Simulation summary

PbTi3O7 in P2_1/m, monoclinic by r²SCAN -> average sound velocity vm 3.96 km/s, maximum sound velocity over all directions 7.43 km/s, slowest speed of sound in any crystal direction 3.14 km/s, polycrystalline acoustic impedance 37.8 MRayl, Cahill minimum thermal conductivity κ_min at 300 K 1.19 W m⁻¹ K⁻¹
GeSiSe3 in C2/m, monoclinic by optB86b-vdW -> average sound velocity vm 1.99 km/s, maximum sound velocity over all directions 4.80 km/s, slowest speed of sound in any crystal direction 1.05 km/s, polycrystalline acoustic impedance 14.6 MRayl, Cahill minimum thermal conductivity κ_min at 300 K 0.44 W m⁻¹ K⁻¹